DFT results

crystal; symmetry; case; functional; near-Fermi-level density of states (DOS, window half-width ≈ 0.4 eV) [states/eV per atom]
Ge₂BiGaTe₅; No. 160; neutral Bi self-interstitial, periodic cell with 36 atoms; HSE06 hybrid DFT; 0.261
Sc₂CuAl; No. 123; neutral Cu vacancy, periodic cell with 32 atoms; DFT (PBEsol); 0.772
Rh₂Zn₄GeSi; No. 187; neutral Rh vacancy (next to 3 Ge and 8 Zn), periodic cell with 32 atoms; r2SCAN meta-GGA; 0.210
WRu3Si2; P4/mmm; -; TASK; 0.354